PBEsol gives a neutral vacant Ga site (6-fold site) in MgZnGa4O8 in R3m (56 atoms per supercell, pure elements as reference) a defect formation enthalpy ΔH_f of 9.00 eV.